Q: What does DFT (r2SCAN) give for RbMn2CrO6 (rubidium manganese chromium oxide) in C2/m?
A: The volume per atom is 12.0 Å3/atom.